Simulation summary

* H_i near the a-ZrO₂/a-Al₂O₃ interface, 0.3 Å from interface 2 in a-Al₂O₃, bonded to 1 O for q = +1 and to 2 Zr for q = -1: DFT-HSE06 (remark: one site in one model; a metastable level; the H stays a proton, with its electrons on the stack's own atoms; this method missed its lab check) ε(+1/0) − E_VBM, a-ZrO₂ 4.71 eV, EC − Et (+1/0, a-ZrO₂) 0.35 eV, ε(+1/0) − E_VBM, a-Al₂O₃ 4.32 eV, EC − Et (+1/0, a-Al₂O₃) 1.12 eV, ε(0/-1) − E_VBM, a-ZrO₂ 2.42 eV, EC − Et (0/-1, a-ZrO₂) 2.64 eV
* near-interface oxygen vacancy in a-ZrO₂/a-SiO₂, site in the amorphous SiO₂ film, 1.4 Å off interface 2, bonds to 2 silicon and 1 zirconium: DFT-r2SCAN (remark: one site in one model; the same calculation in HSE06 missed its lab check) ε(+2/0) − E_VBM, a-ZrO₂ 2.85 eV